## BaAuScSe2S in Cmcm
r2SCAN results
conduction-band effective mass: 1.00 m₀

## SrCu2O3 in Cmmm
r2SCAN results
conduction-band effective mass: 3.00 m₀